Simulation summary

compound	space group	functional	result
Y5Mn2Te2	Cmcm	r2SCAN+rVV10	volume scaling exponent of the magnetic moment 0.70; modulus of hydrostatic compression 59.8 GPa
TaCo	P63/mmc	DFT-r2SCAN	absorptive part of the interband relative permittivity at 0.5 eV 69; absorptive part of the interband relative permittivity at 0.75 eV 59; absorptive part of the interband relative permittivity at 1 eV 54; absorptive part of the interband relative permittivity at 1.25 eV 47; absorptive part of the interband relative permittivity at 1.5 eV 36; absorptive part of the interband relative permittivity at 2 eV 27